Simulation summary

amorphous InGaZnO4 of low density (4.75 g/cm³), O atom (bonded to 2 In, 1 Ga and 1 Zn at 1.90 to 2.32 Å), defect-free, quenched sample 7
functional: r2SCAN
remark: such values missed their lab check; a learned potential made the glass
¹⁷O C_Q: -2.34 MHz
η_Q: 0.47